Simulation summary

crystal, system, functional, remark, result
gaseous InH2(OEt), name: ethoxodihydridoindium, binary-encounter-Bethe (BEB) theory on G0W0 levels//ωB97X-D3(BJ), not checked against measurements, electron energy at the peak of the ionisation cross section 78 eV
single adatom of Al on a one-layer-thick MoSe2 sheet, -, transition-state theory on PBEsol with r2SCAN+rVV10's prefactor, the same calculation in r2SCAN+rVV10 missed its lab check on barriers; the program warned about an electronic state, single-path hopping rate in the most favorable direction at 25 °C 2.1e+08 s⁻¹; single-path hopping rate in the most favorable direction at 100 °C 1.6e+09 s⁻¹; single-path hopping rate in the most favorable direction at 250 °C 1.8e+10 s⁻¹; single-path hopping rate in the most favorable direction at 400 °C 6.6e+10 s⁻¹